Simulation summary

## V_In with 3 added H near the a-Al$_2$O$_3$/a-In$_3$GaZn$_2$O$_8$ interface, d$_{int}$ = 2.3 Å (in a-In$_3$GaZn$_2$O$_8$, from interface #1)
HISS results
remark: one site in one model; not checked against measurements
E$_b$ relative to 3 free H atoms (positive if bound), at fixed charge q = 0: 13.73 eV